Relaxed structures from a DFT study of Fe on In's site in InP (F-43m)

They can include metastable forms and reference structures, such as a clean host or a free molecule. Learned potentials proposed many of the starting structures, and made any amorphous part.

A periodic cell (FeIn127P128, charge -1, net moment 4 μB), relaxed in DD-r2SCAN (10.3% exact exchange):
256
Lattice="-11.784 11.784 11.784 11.784 -11.784 11.784 11.784 11.784 -11.784" pbc="T T T"
In 11.812 8.879 -8.874
In 8.879 11.812 -8.874
P 7.366 7.366 -7.365
P 13.25 7.377 -7.373
P 10.311 10.312 -7.373
P 7.376 13.25 -7.373
In 5.893 5.894 -5.894
In 11.785 5.901 -5.899
In 8.845 8.845 -5.901
In 5.9 11.786 -5.899
P 7.361 4.417 -4.417
P 13.256 4.422 -4.421
P 4.416 7.361 -4.417
P 10.308 7.366 -4.419
P 7.365 10.309 -4.419
P 4.421 13.256 -4.421
In 5.88 2.944 -2.945
In 11.784 2.947 -2.947
In 17.689 2.937 -2.937
In 2.943 5.881 -2.945
In 8.836 5.892 -2.947
In 14.733 5.89 -2.945
In 5.891 8.836 -2.947
In 11.784 8.838 -2.948
In 2.947 11.785 -2.947
In 8.838 11.785 -2.948
In 5.889 14.734 -2.945
In 2.937 17.69 -2.937
P 7.359 1.471 -1.472
P 13.258 1.473 -1.473
P 19.163 1.469 -1.472
P 4.399 4.4 -1.465
P 10.309 4.418 -1.472
P 16.207 4.416 -1.473
P 1.471 7.359 -1.472
P 7.357 7.358 -1.47
P 13.257 7.364 -1.473
P 4.417 10.31 -1.472
P 10.309 10.309 -1.472
P 1.472 13.258 -1.473
P 7.363 13.258 -1.473
P 4.415 16.207 -1.473
Fe -0.001 0 0
In 5.875 0 0
In 11.783 0 0
In 17.692 0 0
In 2.896 2.896 -0.025
In 8.832 2.944 -0.001
In 14.734 2.944 0.002
In -0.001 5.875 0
In 5.877 5.878 -0.003
In 11.783 5.891 0
In 2.943 8.833 -0.001
In 8.833 8.834 -0.001
In -0.001 11.784 0
In 5.89 11.784 0
In 2.943 14.735 0.002
In -0.001 17.693 0
P 1.385 -1.385 1.401
P -1.386 1.386 1.401
P 7.359 -1.471 1.473
P 13.258 -1.473 1.474
P 19.163 -1.469 1.472
P 4.403 1.469 1.472
P 10.309 1.473 1.474
P 16.208 1.471 1.473
P 1.469 4.404 1.472
P 7.36 4.416 1.474
P 13.258 4.418 1.473
P -1.472 7.359 1.473
P 4.415 7.361 1.474
P 10.31 7.364 1.474
P 1.472 10.31 1.474
P 7.363 10.31 1.474
P -1.474 13.258 1.474
P 4.417 13.258 1.473
P 1.471 16.209 1.473
P -1.47 19.164 1.472
In 5.88 -2.944 2.946
In 11.784 -2.947 2.948
In 17.689 -2.937 2.938
In 2.904 -0.028 2.91
In 8.832 -0.001 2.946
In 14.734 0.001 2.946
In -0.029 2.905 2.91
In 5.878 2.937 2.938
In 11.783 2.947 2.948
In 17.687 2.944 2.946
In -2.944 5.881 2.946
In 2.937 5.878 2.938
In 8.834 5.89 2.946
In 14.731 5.892 2.948
In -0.002 8.833 2.946
In 5.889 8.834 2.946
In 11.782 8.838 2.949
In -2.948 11.785 2.948
In 2.947 11.783 2.948
In 8.838 11.783 2.949
In 0.001 14.735 2.946
In 5.891 14.732 2.948
In -2.938 17.69 2.938
In 2.943 17.687 2.946
P 7.361 -4.417 4.418
P 13.256 -4.422 4.422
P 4.407 -1.466 4.411
P 10.309 -1.473 4.42
P 16.206 -1.474 4.418
P 1.472 1.472 4.411
P 7.361 1.475 4.418
P 13.258 1.473 4.42
P -1.467 4.407 4.411
P 4.417 4.418 4.419
P 10.311 4.422 4.422
P 16.206 4.417 4.418
P -4.418 7.361 4.418
P 1.474 7.361 4.418
P 7.365 7.365 4.42
P 13.258 7.366 4.42
P -1.474 10.31 4.42
P 4.422 10.312 4.422
P 10.311 10.312 4.421
P -4.423 13.256 4.422
P 1.473 13.258 4.42
P 7.365 13.259 4.42
P -1.475 16.207 4.418
P 4.416 16.207 4.418
In 5.893 -5.894 5.894
In 11.785 -5.901 5.899
In 2.945 -2.945 5.886
In 8.836 -2.949 5.894
In 14.732 -2.947 5.891
In -0.001 0 5.879
In 5.883 -0.002 5.885
In 11.783 0 5.892
In -2.946 2.946 5.886
In 2.938 2.939 5.883
In 8.834 2.947 5.891
In 14.731 2.949 5.894
In -5.894 5.894 5.894
In -0.003 5.883 5.885
In 5.89 5.89 5.89
In 11.781 5.901 5.899
In -2.95 8.837 5.894
In 2.947 8.835 5.891
In 8.838 8.838 5.898
In -5.901 11.786 5.899
In -0.001 11.784 5.892
In 5.9 11.782 5.899
In -2.948 14.733 5.891
In 2.948 14.731 5.894
P 7.366 -7.366 7.366
P 4.418 -4.419 7.365
P 10.309 -4.423 7.367
P 1.472 -1.472 7.364
P 7.361 -1.472 7.363
P 13.257 -1.474 7.365
P -1.473 1.472 7.364
P 4.418 1.475 7.365
P 10.31 1.474 7.365
P -4.419 4.419 7.365
P 1.474 4.418 7.365
P 7.366 4.423 7.367
P 13.258 4.423 7.367
P -7.367 7.366 7.366
P -1.473 7.362 7.363
P 4.422 7.367 7.367
P 10.317 7.377 7.374
P -4.423 10.309 7.367
P 1.474 10.311 7.365
P 7.376 10.318 7.374
P -1.475 13.257 7.365
P 4.422 13.258 7.367
In 8.846 -5.906 8.847
In 11.785 -2.951 8.839
In 5.894 -2.95 8.839
In 2.945 -0.001 8.836
In 8.836 -0.001 8.837
In -0.002 2.946 8.836
In 5.892 2.948 8.837
In 11.782 2.951 8.839
In -2.95 5.894 8.839
In 2.947 5.892 8.837
In 8.84 5.903 8.839
In -5.906 8.847 8.847
In -0.001 8.837 8.837
In 5.903 8.84 8.838
In -2.951 11.785 8.839
In 2.95 11.783 8.839
In 11.755 8.879 8.875
In 8.879 11.756 8.874
P 10.314 -7.38 10.312
P 7.368 -4.423 10.311
P 4.42 -1.474 10.311
P 10.31 -1.474 10.311
P 1.474 1.475 10.312
P 7.365 1.474 10.311
P -1.474 4.42 10.311
P 4.425 4.426 10.314
P 10.312 4.425 10.312
P -4.424 7.368 10.311
P 1.474 7.366 10.311
P 7.384 7.384 10.319
P 13.253 7.38 10.312
P -7.381 10.315 10.312
P -1.475 10.311 10.311
P 4.424 10.313 10.312
P 10.398 10.399 10.384
In 8.887 -8.888 11.81
In 5.906 -5.906 11.788
In 8.84 -2.951 11.786
In 2.949 -2.95 11.785
In -0.001 0 11.784
In 5.893 0 11.784
In -2.95 2.95 11.785
In 2.949 2.95 11.783
In 8.84 2.951 11.783
In -5.907 5.906 11.788
In -0.001 5.893 11.784
In 5.906 5.906 11.781
In -2.952 8.84 11.786
In 2.95 8.84 11.783
In -8.888 8.888 11.81
In 8.887 8.888 11.759
P 7.384 -7.384 13.25
P -7.385 7.384 13.25
P 4.425 -4.426 13.255
P 1.474 -1.475 13.257
P 7.365 -1.474 13.257
P -1.475 1.475 13.257
P 4.42 1.474 13.258
P -4.427 4.426 13.255
P 1.473 4.42 13.258
P 7.368 4.423 13.258
P -1.475 7.366 13.257
P 4.423 7.368 13.258
In 5.892 -2.948 14.732
In 2.945 0.001 14.733
In 0.001 2.946 14.733
In 5.894 2.95 14.73
In -2.948 5.892 14.732
In 2.949 5.894 14.73
P 4.418 -1.475 16.204
P 1.472 1.472 16.205
P -1.476 4.418 16.204
P 4.418 4.419 16.204
In 2.938 -2.939 17.686
In -0.001 0 17.689
In -2.939 2.939 17.686
In 2.945 2.946 17.682
P 1.472 -1.472 19.158
P -1.473 1.472 19.158
P 4.407 1.466 19.158
P 1.466 4.407 19.158
In 2.904 0.028 20.658
In 0.028 2.905 20.659
P 1.385 1.386 22.168

A periodic cell (FeIn127P128, net moment 5 μB), relaxed in r2SCAN:
256
Lattice="-11.8135 11.8135 11.8135 11.8135 -11.8135 11.8135 11.8135 11.8135 -11.8135" pbc="T T T"
In 11.818 8.897 -8.897
In 8.897 11.818 -8.897
P 7.383 7.383 -7.383
P 13.283 7.406 -7.406
P 10.34 10.34 -7.389
P 7.406 13.283 -7.406
In 5.906 5.906 -5.906
In 11.813 5.92 -5.92
In 8.862 8.863 -5.912
In 5.92 11.813 -5.92
P 7.378 4.427 -4.427
P 13.288 4.439 -4.439
P 4.427 7.379 -4.427
P 10.335 7.385 -4.432
P 7.385 10.336 -4.432
P 4.438 13.289 -4.439
In 11.814 2.958 -2.958
In 17.725 2.951 -2.951
In 8.858 5.906 -2.955
In 14.768 5.907 -2.955
In 5.906 8.858 -2.955
In 11.813 8.86 -2.953
In 2.958 11.814 -2.959
In 8.86 11.814 -2.953
In 5.907 14.768 -2.955
In 2.95 17.725 -2.951
In 5.899 2.95 -2.95
In 2.95 5.9 -2.95
P 7.383 1.476 -1.476
P 13.288 1.479 -1.479
P 19.202 1.473 -1.473
P 4.407 4.408 -1.47
P 10.336 4.431 -1.478
P 16.245 4.428 -1.477
P 1.476 7.384 -1.476
P 7.374 7.375 -1.475
P 13.291 7.382 -1.476
P 4.431 10.337 -1.478
P 10.334 10.335 -1.475
P 1.478 13.289 -1.479
P 7.382 13.292 -1.476
P 4.428 16.245 -1.477
P 1.473 19.202 -1.473
P 1.371 1.371 -1.371
Fe 0 0 0
In 5.905 0 0
In 11.813 0 0
In 17.721 0 0
In 2.916 2.917 -0.005
In 8.86 2.953 0
In 14.766 2.953 0.001
In 0 5.906 0
In 5.893 5.893 0.001
In 11.813 5.907 0
In 2.953 8.861 0
In 8.854 8.855 -0.001
In -0.001 11.813 0
In 5.906 11.814 0
In 2.953 14.766 0.001
In 0 17.721 0
P 1.371 -1.371 1.372
P -1.371 1.371 1.371
P 7.383 -1.476 1.477
P 13.288 -1.479 1.479
P 19.202 -1.473 1.474
P 4.424 1.474 1.474
P 10.337 1.479 1.479
P 16.243 1.476 1.477
P 1.473 4.425 1.474
P 7.381 4.428 1.478
P 13.289 4.431 1.478
P -1.477 7.384 1.477
P 4.428 7.382 1.478
P 10.335 7.383 1.477
P 1.478 10.338 1.479
P 7.382 10.336 1.477
P -1.48 13.289 1.479
P 4.43 13.29 1.478
P 1.476 16.243 1.477
P -1.474 19.202 1.474
In 2.916 -0.005 2.917
In -0.005 2.916 2.916
In 5.899 -2.95 2.95
In 11.814 -2.959 2.959
In 17.725 -2.951 2.951
In 8.86 0 2.954
In 14.766 0 2.953
In 17.727 2.95 2.95
In 5.901 2.951 2.951
In 11.812 2.959 2.959
In -2.951 5.9 2.95
In 2.95 5.902 2.951
In 8.858 5.907 2.956
In 14.768 5.906 2.955
In -0.001 8.861 2.954
In 5.907 8.859 2.956
In 11.813 8.86 2.953
In -2.959 11.814 2.959
In 2.958 11.812 2.959
In 8.86 11.813 2.953
In 0 14.766 2.954
In 5.906 14.769 2.955
In -2.951 17.725 2.951
In 2.949 17.727 2.95
P 7.378 -4.427 4.428
P 13.289 -4.439 4.439
P 4.407 -1.47 4.408
P 10.336 -1.478 4.431
P 16.245 -1.477 4.428
P 1.473 1.474 4.425
P 7.381 1.477 4.429
P 13.289 1.478 4.431
P -1.47 4.407 4.408
P 4.43 4.43 4.43
P 10.337 4.439 4.439
P 16.248 4.427 4.427
P -4.428 7.378 4.427
P 1.477 7.382 4.429
P 7.386 7.386 4.435
P 13.29 7.385 4.432
P -1.479 10.337 4.431
P 4.439 10.338 4.439
P 10.337 10.337 4.43
P -4.44 13.289 4.439
P 1.477 13.29 4.431
P 7.385 13.291 4.432
P -1.478 16.245 4.429
P 4.427 16.248 4.428
In 5.906 -5.906 5.907
In 11.813 -5.92 5.921
In 2.949 -2.95 5.9
In 8.858 -2.955 5.906
In 14.768 -2.955 5.908
In 0 0 5.906
In 5.892 0 5.893
In 11.813 0 5.907
In -2.951 2.95 5.9
In 2.95 2.951 5.902
In 8.858 2.955 5.908
In 14.768 2.955 5.906
In -5.907 5.906 5.906
In 0 5.893 5.893
In 5.907 5.907 5.908
In 11.813 5.92 5.921
In -2.956 8.858 5.906
In 2.955 8.859 5.908
In 8.863 8.863 5.914
In -5.921 11.813 5.921
In -0.001 11.813 5.907
In 5.92 11.814 5.921
In -2.956 14.768 5.908
In 2.954 14.769 5.906
P 7.383 -7.384 7.384
P 13.283 -7.406 7.406
P 4.427 -4.427 7.379
P 10.335 -4.432 7.385
P 1.476 -1.476 7.384
P 7.374 -1.476 7.375
P 13.291 -1.477 7.383
P -1.477 1.477 7.384
P 4.428 1.478 7.382
P 10.335 1.476 7.383
P -4.428 4.427 7.379
P 1.477 4.429 7.382
P 7.386 4.435 7.387
P 13.29 4.432 7.385
P -7.384 7.383 7.384
P -1.476 7.375 7.375
P 4.434 7.386 7.387
P 10.343 7.406 7.406
P -4.433 10.336 7.385
P 1.476 10.335 7.383
P 7.406 10.344 7.407
P -7.407 13.284 7.406
P -1.477 13.291 7.383
P 4.431 13.291 7.386
In 11.818 -8.897 8.898
In 8.862 -5.912 8.863
In 5.905 -2.955 8.858
In 11.813 -2.953 8.86
In 2.953 0 8.861
In 8.854 -0.001 8.855
In -0.001 2.954 8.861
In 5.907 2.955 8.859
In 11.813 2.953 8.86
In -2.956 5.906 8.858
In 2.955 5.908 8.859
In 8.863 5.914 8.864
In -5.913 8.863 8.863
In -0.002 8.855 8.855
In 5.913 8.863 8.864
In 11.808 8.897 8.898
In -8.898 11.819 8.897
In -2.954 11.814 8.86
In 2.952 11.813 8.86
In 8.897 11.808 8.898
P 10.34 -7.389 10.34
P 7.385 -4.432 10.336
P 4.43 -1.478 10.337
P 10.334 -1.475 10.335
P 1.478 1.479 10.338
P 7.382 1.477 10.336
P -1.479 4.431 10.337
P 4.438 4.439 10.338
P 10.337 4.43 10.337
P -4.433 7.385 10.336
P 1.476 7.383 10.336
P 7.406 7.406 10.344
P -7.39 10.34 10.34
P -1.476 10.334 10.335
P 4.429 10.337 10.337
P 10.442 10.443 10.443
In 8.897 -8.897 11.819
In 5.92 -5.921 11.813
In 2.958 -2.959 11.815
In 8.859 -2.953 11.814
In -0.001 0 11.814
In 5.906 0 11.814
In -2.959 2.959 11.815
In 2.958 2.959 11.813
In 8.86 2.953 11.813
In -5.921 5.92 11.813
In -0.001 5.907 11.814
In 5.92 5.92 11.814
In -8.898 8.897 11.819
In -2.954 8.86 11.814
In 2.952 8.86 11.813
In 8.897 8.897 11.809
P 7.406 -7.406 13.283
P 4.438 -4.439 13.289
P 1.478 -1.479 13.289
P 7.382 -1.477 13.292
P -1.48 1.479 13.289
P 4.43 1.478 13.29
P -4.44 4.439 13.289
P 1.477 4.431 13.29
P 7.385 4.432 13.291
P -7.407 7.406 13.284
P -1.477 7.383 13.292
P 4.431 7.385 13.291
In 5.907 -2.955 14.768
In 2.953 0 14.767
In 0 2.953 14.767
In 5.905 2.955 14.769
In -2.956 5.907 14.769
In 2.954 5.906 14.769
P 4.428 -1.477 16.245
P 1.476 1.477 16.243
P -1.478 4.428 16.246
P 4.427 4.427 16.249
In 2.95 -2.951 17.726
In 0 0 17.722
In -2.951 2.951 17.726
In 2.949 2.95 17.727
P 1.473 -1.473 19.203
P -1.474 1.473 19.203

A periodic cell (FeIn127P128, charge -1, net moment 4 μB), relaxed in r2SCAN:
256
Lattice="-11.8135 11.8135 11.8135 11.8135 -11.8135 11.8135 11.8135 11.8135 -11.8135" pbc="T T T"
In 11.838 8.916 -8.915
P 7.384 7.385 -7.385
P 13.281 7.407 -7.407
P 10.337 10.341 -7.399
In 5.908 5.909 -5.908
In 11.816 5.924 -5.923
In 8.868 8.869 -5.921
In 5.915 11.816 -5.917
In 8.86 14.764 -5.919
P 7.382 4.43 -4.429
P 13.287 4.439 -4.438
P 4.427 7.379 -4.427
P 10.336 7.387 -4.434
P 7.384 10.335 -4.434
P 4.433 13.289 -4.434
In 5.9 2.953 -2.952
In 11.814 2.958 -2.958
In 8.86 5.909 -2.957
In 14.768 5.907 -2.955
In 5.907 8.859 -2.956
In 11.815 8.863 -2.958
In 2.955 11.815 -2.955
In 8.86 11.815 -2.958
In 5.905 14.77 -2.954
In 17.73 2.946 -2.945
In 2.953 5.894 -2.95
In 2.944 17.735 -2.944
P 7.381 1.476 -1.475
P 13.289 1.479 -1.478
P 19.206 1.475 -1.475
P 4.418 4.414 -1.468
P 10.336 4.432 -1.477
P 16.244 4.429 -1.478
P 1.476 7.378 -1.475
P 7.379 7.379 -1.475
P 13.29 7.384 -1.478
P 4.43 10.336 -1.477
P 10.335 10.336 -1.477
P 1.477 13.291 -1.477
P 7.382 13.291 -1.478
P 4.428 16.248 -1.478
P 1.475 19.213 -1.472
P 1.385 1.371 -1.37
Fe -0.001 0 0
In 5.893 0 0
In 11.813 0 0
In 17.732 0 0
In 2.911 2.906 -0.029
In 20.715 2.906 0.03
In 8.857 2.953 -0.001
In 14.769 2.953 0.002
In -0.001 5.89 0
In 5.897 5.896 -0.002
In 11.813 5.908 0
In 17.728 5.896 0.003
In 2.952 8.855 -0.001
In 8.857 8.858 -0.001
In -0.001 11.814 0
In 5.906 11.813 0
In 2.952 14.772 0.002
In -0.001 17.737 0
P 1.385 -1.371 1.371
P 22.241 1.371 1.371
P 7.381 -1.476 1.476
P 13.289 -1.479 1.479
P 19.206 -1.475 1.476
P 4.42 1.475 1.476
P 10.337 1.479 1.479
P 16.244 1.476 1.476
P 1.475 4.414 1.472
P 7.382 4.429 1.479
P 13.29 4.432 1.478
P 19.208 4.414 1.469
P -1.477 7.378 1.475
P 4.428 7.379 1.479
P 10.336 7.384 1.479
P 1.477 10.336 1.477
P 7.382 10.336 1.478
P -1.478 13.291 1.477
P 4.43 13.291 1.478
P 1.476 16.249 1.475
In 17.73 -2.945 2.946
In 2.911 -0.03 2.906
In 20.715 0.03 2.906
In -0.025 2.898 2.898
In 5.896 2.945 2.946
In 2.944 5.892 2.945
In -2.945 17.735 2.945
In 5.9 -2.953 2.953
In 11.814 -2.958 2.959
In 8.857 -0.001 2.953
In 14.769 0.001 2.953
In 11.812 2.958 2.959
In 17.726 2.953 2.953
In 8.858 5.907 2.956
In 14.766 5.909 2.958
In -0.002 8.855 2.951
In 5.905 8.857 2.955
In 11.811 8.863 2.959
In -2.956 11.815 2.956
In 2.955 11.812 2.956
In 8.86 11.812 2.959
In 0.001 14.772 2.951
In 5.907 14.768 2.957
In 2.953 17.733 2.951
P 7.382 -4.429 4.43
P 13.287 -4.439 4.439
P 4.418 -1.469 4.414
P 10.336 -1.478 4.432
P 16.243 -1.479 4.429
P 1.475 1.472 4.414
P 7.382 1.479 4.429
P 13.29 1.478 4.432
P 19.208 1.469 4.415
P -1.469 4.406 4.406
P 4.429 4.428 4.429
P 10.339 4.439 4.439
P 16.244 4.43 4.43
P -4.428 7.379 4.428
P 1.477 7.379 4.427
P 7.385 7.386 4.435
P 13.29 7.387 4.435
P -1.477 10.335 4.429
P 4.433 10.338 4.435
P 10.337 10.339 4.436
P -4.434 13.289 4.435
P 1.476 13.292 4.429
P 7.384 13.292 4.435
P -1.478 16.248 4.427
P 4.427 16.248 4.428
In 5.908 -5.909 5.909
In 11.816 -5.924 5.924
In 2.953 -2.95 5.895
In 8.86 -2.957 5.909
In 14.768 -2.956 5.907
In -0.001 0 5.89
In 5.897 -0.002 5.896
In 11.813 0 5.909
In 2.944 2.944 5.892
In 8.858 2.956 5.907
In 14.766 2.957 5.91
In -5.909 5.909 5.909
In -0.004 5.89 5.89
In 5.904 5.905 5.905
In 11.809 5.924 5.924
In -2.956 8.858 5.907
In 2.952 8.856 5.905
In 8.86 8.863 5.92
In -5.916 11.816 5.918
In -0.001 11.813 5.906
In 5.915 11.811 5.918
In -2.953 14.771 5.905
In 2.955 14.769 5.907
P 7.384 -7.385 7.386
P 13.281 -7.407 7.408
P 4.427 -4.428 7.379
P 10.336 -4.435 7.387
P 1.476 -1.475 7.378
P 7.379 -1.476 7.379
P 13.29 -1.478 7.385
P -1.477 1.475 7.378
P 4.428 1.478 7.379
P 10.336 1.478 7.385
P -4.428 4.428 7.379
P 1.477 4.426 7.379
P 7.385 4.435 7.386
P 13.29 4.435 7.388
P -7.385 7.385 7.386
P -1.475 7.375 7.375
P 4.43 7.384 7.384
P 10.344 7.407 7.408
P -4.431 10.335 7.385
P 1.476 10.336 7.382
P 7.394 10.345 7.4
P -7.395 13.282 7.4
P -1.477 13.291 7.382
P 4.43 13.292 7.385
P 10.337 13.286 7.4
In 11.838 -8.916 8.916
In 8.868 -5.921 8.87
In 5.907 -2.957 8.859
In 11.815 -2.958 8.863
In 2.952 -0.001 8.856
In 8.857 -0.001 8.859
In -0.002 2.951 8.855
In 5.905 2.955 8.857
In 11.811 2.959 8.863
In -2.956 5.906 8.858
In 2.952 5.904 8.857
In 8.86 5.919 8.864
In -5.918 8.868 8.868
In -0.002 8.855 8.855
In 5.912 8.861 8.861
In 11.788 8.916 8.916
In -8.903 11.843 8.908
In -2.956 11.815 8.861
In 2.955 11.812 8.861
In 8.901 11.784 8.908
P 10.337 -7.4 10.342
P 7.384 -4.434 10.336
P 4.43 -1.477 10.336
P 10.335 -1.478 10.337
P 1.477 1.477 10.336
P 7.382 1.478 10.337
P -1.477 4.429 10.336
P 4.433 4.434 10.338
P 10.337 4.436 10.339
P -4.431 7.385 10.335
P 1.476 7.382 10.336
P 7.394 7.399 10.345
P -7.393 10.338 10.339
P -1.476 10.335 10.335
P 4.431 10.338 10.338
P 10.427 10.443 10.443
In 2.955 -2.955 11.815
In 8.86 -2.958 11.815
In -0.001 0 11.814
In 5.906 0 11.814
In -2.956 2.955 11.815
In 2.955 2.955 11.813
In 8.86 2.958 11.813
In -5.916 5.918 11.816
In -0.001 5.905 11.814
In 5.915 5.918 11.812
In -8.903 8.908 11.844
In -2.956 8.861 11.815
In 2.955 8.861 11.813
In 8.901 8.908 11.784
P 4.433 -4.434 13.29
P 1.477 -1.477 13.292
P 7.382 -1.478 13.291
P -1.478 1.477 13.292
P 4.43 1.477 13.292
P -4.434 4.434 13.29
P 1.476 4.429 13.292
P 7.384 4.434 13.292
P -7.395 7.399 13.283
P -1.477 7.382 13.292
P 4.43 7.385 13.293
P 10.337 7.4 13.286
In 8.86 -5.919 14.764
In 5.905 -2.955 14.771
In 2.952 0.001 14.772
In 0.001 2.951 14.772
In 5.907 2.957 14.769
In -2.953 5.904 14.771
In 2.955 5.906 14.769
P 4.428 -1.478 16.248
P 1.476 1.475 16.25
P -1.478 4.426 16.249
P 4.427 4.428 16.248
In 2.944 -2.944 17.735
In -0.001 0 17.738
In -2.945 2.944 17.735
In 2.953 2.95 17.733
P 1.475 -1.472 19.214
